Calculated properties

crystal  system  method  remark  initial-state chemical shift of the O 1s binding energy from its mean in the defect-free film [eV]  initial-state O 1s core-level binding energy shift relative to the same atom in the defect-free structure [eV]
underdense amorphous InGaZnO₄ of density 5.53 g/cm³  O atom (bonded to 1 In, 1 Ga and 2 Zn; to 1 Ga and 2 Zn without the defect; 2.86 Å from the defect) at an O vacancy (charge +2; the missing O was bonded to 1 In, 1 Ga and 2 Zn; nearest metals Zn at 1.5 Å, Ga at 2.3 Å, In at 2.4 Å, Ga at 3.2 Å and Zn at 3.3 Å)  r2SCAN  not checked against measurements; a learned potential made the glass; without the cell's charged background, about 0.2 eV higher per unit of positive charge; with the core hole its sign may differ  -0.06  0.12
amorphous In-Ga oxide (In:Ga = 3:1)  O atom (bonded to 5 In; to 4 In without the defect; 2.71 Å from the defect) at interstitial H (charge -1; as H on metal; nearest metals In at 1.8 Å, In at 1.9 Å, In at 2.9 Å, In at 3.2 Å and In at 3.3 Å)  r2SCAN  not checked against measurements; a learned potential made the glass; usually not the lowest form at this charge; without the cell's charged background, about 0.2 eV higher per unit of positive charge; with the core hole its sign may differ  -0.26  0.03
amorphous In-Ga-Zn oxide (In:Ga:Zn = 10:1:1)  O atom (bonded to 2 In and 1 Zn; 3.60 Å from the defect) at an O vacancy holding one H (charge +1; as H on metal; the missing O was bonded to 2 In and 1 Ga; nearest metals In at 1.8 Å, In at 2.2 Å, Ga at 2.8 Å, In at 3.2 Å and In at 3.6 Å)  r2SCAN  not checked against measurements; a learned potential made the glass; without the cell's charged background, about 0.2 eV higher per unit of positive charge; with the core hole its sign may differ  -0.61  0.05
amorphous Ga-Zn-O with Ga:Zn = 1:5  O atom (bonded to 2 Ga and 1 Zn; 2.91 Å from the defect) at interstitial H (charge -1; as H on metal; nearest metals Zn at 1.6 Å, Zn at 1.7 Å, Zn at 2.8 Å, Zn at 3.1 Å and Zn at 3.2 Å)  r2SCAN  not checked against measurements; a learned potential made the glass; usually not the lowest form at this charge; includes a lasting rearrangement of the glass; without the cell's charged background, about 0.2 eV higher per unit of positive charge; with the core hole its sign may differ  -0.09  0.09
amorphous In-Ga-Zn oxide (In:Ga:Zn = 3:2:1)  O atom (bonded to 3 In and 1 Ga; 3.98 Å from the defect) at interstitial H (charge -1; as a hydroxyl; nearest metals Zn at 2.2 Å, Zn at 2.4 Å, Zn at 2.5 Å, In at 3.0 Å and In at 3.1 Å)  r2SCAN  not checked against measurements; a learned potential made the glass; the structure isn't a minimum in HSE06; it may ionize in a larger cell; metals trap two of the electrons, and in HSE06 such forms are almost never as stable as charge +1; without the cell's charged background, about 0.2 eV higher per unit of positive charge; with the core hole its sign may differ  0.19  -0.12
In-Ga-Zn oxide (amorphous, 4:1:1 metal atomic ratio)  O atom (bonded to 3 In and 1 Zn; 3.05 Å from the defect) at an O vacancy (charge +2; the missing O was bonded to 2 In and 1 Ga; nearest metals Ga at 2.2 Å, In at 2.3 Å, In at 2.4 Å, Zn at 3.0 Å and In at 3.0 Å)  r2SCAN  not checked against measurements; a learned potential made the glass; includes a lasting rearrangement of the glass; without the cell's charged background, about 0.2 eV higher per unit of positive charge; with the core hole its sign may differ  0.57  0.24
In-Ga-Zn oxide (amorphous, 2:3:1 metal atomic ratio)  O atom (bonded to 1 In, 2 Ga and 1 Zn; 2.60 Å from the defect) at interstitial H (charge -1; as H on metal; nearest metals In at 1.9 Å, In at 1.9 Å, In at 2.8 Å, Ga at 3.0 Å and Ga at 3.1 Å)  r2SCAN  not checked against measurements; a learned potential made the glass; usually not the lowest form at this charge; includes a lasting rearrangement of the glass; without the cell's charged background, about 0.2 eV higher per unit of positive charge; with the core hole its sign may differ  0.11  -0.20
amorphous In-Ga-O with In:Ga = 1:2  O atom (bonded to 2 In and 2 Ga; 3.21 Å from the defect) at an O vacancy holding one H (charge +1; as H on metal; the missing O was bonded to 3 Ga; nearest metals Ga at 1.7 Å, Ga at 1.9 Å, Ga at 2.2 Å, In at 3.2 Å and Ga at 3.7 Å)  r2SCAN  not checked against measurements; a learned potential made the glass; includes a lasting rearrangement of the glass; without the cell's charged background, about 0.2 eV higher per unit of positive charge; with the core hole its sign may differ  0.80  -0.10
amorphous In-Ga-Zn oxide (In:Ga:Zn = 2:1:3)  O atom (bonded to 2 In and 2 Zn; 3.98 Å from the defect) at an O vacancy (charge +2; the missing O was bonded to 2 In and 2 Zn; nearest metals Zn at 1.8 Å, In at 2.6 Å, Zn at 2.6 Å, In at 2.7 Å and In at 3.4 Å)  r2SCAN  not checked against measurements; a learned potential made the glass; includes a lasting rearrangement of the glass; without the cell's charged background, about 0.2 eV higher per unit of positive charge; with the core hole its sign may differ  0.50  -0.26
amorphous form of In₂O₃  O atom (bonded to 3 In; 2.55 Å from the defect) at interstitial H (charge -1; as H on metal; nearest metals In at 1.9 Å, In at 2.0 Å, In at 2.9 Å, In at 3.3 Å and In at 3.4 Å)  r2SCAN  not checked against measurements; a learned potential made the glass; the structure isn't a minimum in HSE06; usually not the lowest form at this charge; without the cell's charged background, about 0.2 eV higher per unit of positive charge; with the core hole its sign may differ  -0.22  -0.20
In-Ga-Zn oxide (amorphous, 2:1:2 metal atomic ratio)  O atom (bonded to 1 In, 2 Ga and 1 Zn; 2.95 Å from the defect) at an O vacancy with one H 2.3 Å away (charge -1; as H on metal; the missing O was bonded to 2 In and 1 Zn; the metals nearest to the vacant site are In at 1.6 Å, In at 1.8 Å, Zn at 2.3 Å, Zn at 2.8 Å and Zn at 3.3 Å)  r2SCAN  not checked against measurements; a learned potential made the glass; metals trap two of the electrons, and in HSE06 such forms are almost never as stable as charge +1; without the cell's charged background, about 0.2 eV higher per unit of positive charge; with the core hole its sign may differ  0.53  -0.02
amorphous In-Ga-Zn oxide (In:Ga:Zn = 5:1:3)  O atom (bonded to 2 In and 2 Zn; 3.01 Å from the defect) at an O vacancy (charge +2; the missing O was bonded to 1 In and 3 Zn; nearest metals Zn at 2.2 Å, In at 2.2 Å, Zn at 2.3 Å, Zn at 2.3 Å and In at 2.8 Å)  r2SCAN  not checked against measurements; a learned potential made the glass; without the cell's charged background, about 0.2 eV higher per unit of positive charge; with the core hole its sign may differ  -0.08  0.20
amorphous form of Ga₂O₃  O atom (bonded to 3 Ga; 3.08 Å from the defect) at interstitial H (charge -1; as a hydroxyl; nearest metals Ga at 2.3 Å, Ga at 2.3 Å, Ga at 2.4 Å, Ga at 2.5 Å and Ga at 2.9 Å)  r2SCAN  not checked against measurements; a learned potential made the glass; metals trap two of the electrons; includes a lasting rearrangement of the glass; without the cell's charged background, about 0.2 eV higher per unit of positive charge; with the core hole its sign may differ  -0.09  -0.17
In-Ga-Zn oxide (amorphous, 1:3:6 metal atomic ratio)  O atom (bonded to 1 In, 2 Ga and 1 Zn; 3.72 Å from the defect) at interstitial H (charge -1; as a hydroxyl; nearest metals Zn at 2.5 Å, Ga at 2.5 Å, Zn at 2.5 Å, Ga at 2.7 Å and Zn at 3.0 Å)  r2SCAN  not checked against measurements; a learned potential made the glass; metals trap two of the electrons, and in HSE06 such forms are almost never as stable as charge +1; includes a lasting rearrangement of the glass; without the cell's charged background, about 0.2 eV higher per unit of positive charge; with the core hole its sign may differ  -0.26  -0.08
amorphous Ga-Zn-O with Ga:Zn = 1:2  O atom (bonded to 4 Zn; 3.18 Å from the defect) at interstitial H (charge -1; as H on metal; nearest metals Ga at 1.7 Å, Zn at 1.7 Å, Ga at 2.6 Å, Zn at 2.9 Å and Zn at 3.3 Å)  r2SCAN  not checked against measurements; a learned potential made the glass; usually not the lowest form at this charge; without the cell's charged background, about 0.2 eV higher per unit of positive charge; with the core hole its sign may differ  0.01  0.18
In-Ga-Zn oxide (amorphous, 5:1:6 metal atomic ratio)  O atom (bonded to 3 In and 1 Zn; 3.23 Å from the defect) at an O vacancy holding one H (charge -1; as H on metal; the missing O was bonded to 4 Zn; nearest metals Zn at 1.8 Å, Zn at 1.9 Å, Zn at 2.1 Å, Zn at 2.1 Å and Ga at 3.5 Å)  r2SCAN  not checked against measurements; a learned potential made the glass; it may ionize in a larger cell; metals trap two of the electrons, and in HSE06 such forms are almost never as stable as charge +1; without the cell's charged background, about 0.2 eV higher per unit of positive charge; with the core hole its sign may differ  -0.10  -0.25
amorphous In-Ga-O with In:Ga = 2:1  O atom (bonded to 2 In and 2 Ga; 2.32 Å from the defect) at an O vacancy (charge +2; the missing O was bonded to 3 In; nearest metals In at 2.3 Å, In at 2.6 Å, Ga at 2.9 Å, In at 3.3 Å and Ga at 3.4 Å)  r2SCAN  not checked against measurements; a learned potential made the glass; without the cell's charged background, about 0.2 eV higher per unit of positive charge; with the core hole its sign may differ  0.56  0.22
amorphous In-Ga-O with In:Ga = 1:5  O atom (bonded to 1 In and 2 Ga; 3.30 Å from the defect) at an O vacancy with two H 3.9 and 4.1 Å away (charge 0; as two H on metals; the missing O was bonded to 3 Ga; the metals nearest to the vacant site are Ga at 2.1 Å, Ga at 2.1 Å, Ga at 2.8 Å, Ga at 2.9 Å and Ga at 2.9 Å)  r2SCAN  not checked against measurements; a learned potential made the glass; includes a lasting rearrangement of the glass; with the core hole its sign may differ  0.03  -0.21
amorphous In-Zn-O with In:Zn = 1:1  O atom (bonded to 2 In and 2 Zn; to 1 In and 3 Zn without the defect; 1.80 Å from the defect) at an O vacancy (charge +2; the missing O was bonded to 2 In and 2 Zn; nearest metals In at 2.2 Å, Zn at 2.3 Å, Zn at 2.5 Å, In at 2.7 Å and Zn at 2.9 Å)  r2SCAN  not checked against measurements; a learned potential made the glass; includes a lasting rearrangement of the glass; without the cell's charged background, about 0.2 eV higher per unit of positive charge; with the core hole its sign may differ  0.45  0.31
amorphous Ga-Zn-O with Ga:Zn = 2:1  O atom (bonded to 2 Ga and 1 Zn; 2.90 Å from the defect) at interstitial H (charge +1; as a hydroxyl; nearest metals Ga at 2.3 Å, Ga at 2.4 Å, Ga at 2.6 Å, Ga at 3.3 Å and Ga at 3.3 Å)  r2SCAN  not checked against measurements; a learned potential made the glass; without the cell's charged background, about 0.2 eV higher per unit of positive charge; with the core hole its sign may differ  -0.37  -0.24
amorphous In-Zn-O with In:Zn = 5:1  O atom (bonded to 4 In; 3.25 Å from the defect) at interstitial H (charge +1; as a hydroxyl; nearest metals In at 2.6 Å, In at 2.7 Å, In at 2.8 Å, In at 2.9 Å and In at 3.0 Å)  r2SCAN  not checked against measurements; a learned potential made the glass; without the cell's charged background, about 0.2 eV higher per unit of positive charge; with the core hole its sign may differ  0.05  0.04
amorphous Ga-Zn oxide (Ga:Zn = 1:1)  O atom (bonded to 2 Ga and 1 Zn; 2.98 Å from the defect) at an O vacancy holding one H (charge +1; as H on metal; the missing O was bonded to 1 Ga and 2 Zn; nearest metals Zn at 1.6 Å, Zn at 1.9 Å, Ga at 2.8 Å, Ga at 3.2 Å and Ga at 3.4 Å)  r2SCAN  not checked against measurements; a learned potential made the glass; includes a lasting rearrangement of the glass; without the cell's charged background, about 0.2 eV higher per unit of positive charge; with the core hole its sign may differ  -0.36  -0.07
amorphous In-Zn-O with In:Zn = 2:1  O atom (of a hydroxyl; neighbours In at 2.21 Å (which has 6 O), In at 2.27 Å (5 O); H at 0.970 Å; 0.97 Å from the defect) at interstitial H (charge -1; as a hydroxyl; nearest metals Zn at 2.3 Å, In at 2.5 Å, In at 2.7 Å, In at 2.8 Å and In at 2.9 Å)  r2SCAN  not checked against measurements; a learned potential made the glass; it may ionize in a larger cell; metals trap two of the electrons, and in HSE06 such forms are almost never as stable as charge +1; without the cell's charged background, about 0.2 eV higher per unit of positive charge; with the core hole its sign may differ  0.44  0.28
amorphous In-Ga-Zn oxide (In:Ga:Zn = 1:3:2)  O atom (bonded to 2 In and 1 Ga; 3.24 Å from the defect) at interstitial H (charge -1; as a hydroxyl; nearest metals Zn at 2.7 Å, Ga at 2.7 Å, Ga at 2.9 Å, In at 2.9 Å and Ga at 3.2 Å)  r2SCAN  not checked against measurements; a learned potential made the glass; metals trap two of the electrons, and in HSE06 such forms are almost never as stable as charge +1; without the cell's charged background, about 0.2 eV higher per unit of positive charge; with the core hole its sign may differ  -0.17  -0.23
amorphous In-Ga-O with In:Ga = 1:1  O atom (bonded to 1 In and 2 Ga; 3.41 Å from the defect) at interstitial H (charge -1; as H on metal; nearest metals Ga at 1.5 Å, Ga at 2.6 Å, Ga at 2.9 Å, In at 2.9 Å and Ga at 3.0 Å)  r2SCAN  not checked against measurements; a learned potential made the glass; usually not the lowest form at this charge; includes a lasting rearrangement of the glass; without the cell's charged background, about 0.2 eV higher per unit of positive charge; with the core hole its sign may differ  -0.55  -0.14
amorphous In-Zn-O with In:Zn = 1:3  O atom (bonded to 1 In and 3 Zn; 3.90 Å from the defect) at an O vacancy holding two H (charge +2; as one H on metal and a hydroxyl; the missing O was bonded to 4 Zn; nearest metals Zn at 1.9 Å, Zn at 1.9 Å, Zn at 2.1 Å, Zn at 3.2 Å and Zn at 3.4 Å)  r2SCAN  not checked against measurements; a learned potential made the glass; without the cell's charged background, about 0.2 eV higher per unit of positive charge; with the core hole its sign may differ  0.43  -0.06
In-Ga-Zn oxide (amorphous, 3:1:1 metal atomic ratio)  O atom (bonded to 2 In and 1 Ga; 3.92 Å from the defect) at interstitial H (charge -1; as a hydroxyl; nearest metals Zn at 2.3 Å, In at 2.4 Å, In at 2.5 Å, In at 3.0 Å and In at 3.2 Å)  r2SCAN  not checked against measurements; a learned potential made the glass; it may ionize in a larger cell; metals trap two of the electrons, and in HSE06 such forms are almost never as stable as charge +1; without the cell's charged background, about 0.2 eV higher per unit of positive charge; with the core hole its sign may differ  -0.02  -0.10
In-Ga-Zn oxide (amorphous, 1:2:1 metal atomic ratio)  O atom (neighbours Ga at 1.89 Å (which has 4 O), Ga at 1.94 Å (5 O), Ga at 1.95 Å (4 O); 3.29 Å from the defect) at an O vacancy (charge +2; the missing O was bonded to 1 In and 2 Ga; nearest metals Ga at 2.1 Å, Ga at 2.3 Å, In at 3.2 Å, In at 3.4 Å and Ga at 3.5 Å)  r2SCAN  not checked against measurements; a learned potential made the glass; the structure isn't a minimum in HSE06; includes a lasting rearrangement of the glass; without the cell's charged background, about 0.2 eV higher per unit of positive charge; with the core hole its sign may differ  0.78  0.82
In-Ga-Zn oxide (amorphous, 2:1:1 metal atomic ratio)  O atom (bonded to 3 In and 1 Zn; 2.75 Å from the defect) at an O vacancy (charge +2; the missing O was bonded to 2 In and 1 Ga; nearest metals In at 2.0 Å, In at 2.3 Å, Ga at 2.5 Å, In at 3.1 Å and In at 3.4 Å)  r2SCAN  not checked against measurements; a learned potential made the glass; includes a lasting rearrangement of the glass; without the cell's charged background, about 0.2 eV higher per unit of positive charge; with the core hole its sign may differ  0.29  0.41
In-Ga-Zn oxide (amorphous, 1:4:1 metal atomic ratio)  O atom (bonded to 3 Ga; 3.55 Å from the defect) at an O vacancy (charge +2; the missing O was bonded to 2 Ga and 1 Zn; nearest metals Ga at 2.2 Å, Zn at 2.5 Å, Ga at 2.9 Å, Ga at 3.0 Å and Ga at 3.2 Å)  r2SCAN  not checked against measurements; a learned potential made the glass; includes a lasting rearrangement of the glass; without the cell's charged background, about 0.2 eV higher per unit of positive charge; with the core hole its sign may differ  0.81  -0.09
In-Ga-Zn oxide (amorphous, 1:1:4 metal atomic ratio)  O atom (bonded to 1 Ga and 3 Zn; 3.88 Å from the defect) at interstitial H (charge -1; as a hydroxyl; nearest metals Zn at 2.4 Å, Ga at 2.6 Å, Zn at 2.6 Å, Ga at 2.7 Å and Zn at 2.8 Å)  r2SCAN  not checked against measurements; a learned potential made the glass; the structure isn't a minimum in HSE06; it may ionize in a larger cell; metals trap two of the electrons, and in HSE06 such forms are almost never as stable as charge +1; includes a lasting rearrangement of the glass; without the cell's charged background, about 0.2 eV higher per unit of positive charge; with the core hole its sign may differ  0.17  -0.05
amorphous Ga-Zn-O with Ga:Zn = 5:1  O atom (bonded to 3 Ga; 2.86 Å from the defect) at an O vacancy holding one H (charge +1; as H on metal; the missing O was bonded to 2 Ga and 1 Zn; nearest metals Ga at 1.6 Å, Zn at 2.3 Å, Ga at 2.8 Å, Ga at 2.8 Å and Ga at 3.2 Å)  r2SCAN  not checked against measurements; a learned potential made the glass; without the cell's charged background, about 0.2 eV higher per unit of positive charge; with the core hole its sign may differ  0.42  -0.07